First-principles data

PBEsol run on Au2InSnSb2 [R3m, rhombohedral] finished: lowest zone-center optical phonon frequency (negative if imaginary) = 35.55 cm-1
r²SCAN+rVV10 run on ZnIn2Cl4 [C2/m, monoclinic] finished: lowest zone-center optical phonon frequency (negative if imaginary) = 30.96 cm-1
optB86b-vdW run on ZrIrAuIn [F-43m, cubic] finished: lowest zone-center optical phonon frequency (negative if imaginary) = 56.37 cm-1
PET-OMAD-S (machine-learned potential) run on CaSrAgGa [F-43m, cubic] finished: lowest zone-center optical phonon frequency (negative if imaginary) = 67.74 cm-1
PBEsol run on ordered Cs0.5Li0.5I [P4/nmm, tetragonal], uniaxial [001] strain of +1.5% finished: lowest zone-center optical phonon frequency (negative if imaginary) = 20.67 cm-1, one-third of the trace of the high-frequency dielectric tensor = 3.346, isotropically averaged refractive index n(λ → ∞) = 1.829, extraordinary minus ordinary refractive index = -0.049
r2SCAN run on NbCo2Cu [Fm-3m, cubic], ε_biax = -0.75% in the (001) plane finished: lowest zone-center optical phonon frequency (negative if imaginary) = 209.3 cm-1
LDA run on BaSe2Te [Cc] finished: lowest zone-center optical phonon frequency (negative if imaginary) = 22.91 cm-1
PBEsol run on Rh3Sn [I4/mmm, tetragonal], ε_biax = -2% in the (100) plane finished: lowest zone-center optical phonon frequency (negative if imaginary) = 145.0 cm-1